{"formula": "PrRuSi", "sg": "P4/nmm", "xc": "r²SCAN", "⟨q_Bader⟩(Pr) [e]": 1.29, "⟨q_Bader⟩(Ru) [e]": -1.01, "⟨q_Bader⟩(Si) [e]": -0.28}